1. m-HfO2, interstitial Co, total spin moment of 1 μB in the 0 charge state and 0 μB in the -1 charge state: DD-r2SCAN (remark: the host also self-traps holes; such values missed their lab check) emission FWHM at 0 K for hole capture in charge state -1 0.47 eV